Relaxed structures from a DFT study of cleavage through a sheet of Pt on Rh sites in the (111) plane of Rh (Fm-3m); 4.0 Pt per nm² or 1 per 4 primitive cells of the plane, neutral cell, cut between atomic planes 2.19 Å apart

They can include metastable forms, forms that only their symmetry keeps from distorting, and reference structures, such as a clean host or a free molecule. Many lattices were held, and may come from another functional. Learned potentials proposed many of the starting structures, and made any amorphous part.

A slab (1 Pt and 27 Rh atoms), relaxed in r2SCAN with the first 4 atoms held:
28
Lattice="5.3743 0 0 2.6871 4.6543 0 0 0 25.7" pbc="T T F"
Rh 1.344 0.776 12.832
Rh 4.031 0.776 12.832
Rh 2.687 3.103 12.832
Rh 5.374 3.103 12.832
Rh 1.344 0.776 6.293
Rh 4.031 0.776 6.294
Rh 2.687 3.103 6.294
Rh 5.374 3.103 6.294
Rh 2.687 1.551 8.439
Rh 5.374 1.551 8.439
Rh 4.031 3.878 8.439
Rh 6.718 3.878 8.441
Rh 0 0 10.617
Rh 2.687 0 10.617
Rh 1.344 2.327 10.617
Rh 4.031 2.327 10.615
Rh 2.687 1.551 15.045
Rh 5.375 1.551 15.045
Rh 4.031 3.879 15.045
Rh 6.718 3.878 15.05
Rh 4.031 2.327 17.216
Rh 6.718 2.332 17.208
Rh 5.379 4.652 17.208
Rh 8.057 4.652 17.208
Pt 1.344 0.776 19.448
Rh 4.031 0.777 19.378
Rh 2.688 3.102 19.378
Rh 5.373 3.102 19.378

A periodic cell of the crystal with a sheet of the guest (PtRh27), relaxed in r2SCAN:
{"group": "R-3m", "cell": {"a": 5.374, "c": 46.275}, "sites": [["Pt", "3a", 0, 0, 0], ["Rh", "6c", 0, 0, 0.1429], ["Rh", "6c", 0, 0, 0.2855], ["Rh", "6c", 0, 0, 0.4286], ["Rh", "9e", 0, 0.5, 0], ["Rh", "18h", 0, 0.5, 0.1429], ["Rh", "18h", 0.0001, 0.5001, 0.4288], ["Rh", "18h", 0.0015, 0.5007, 0.2852]]}
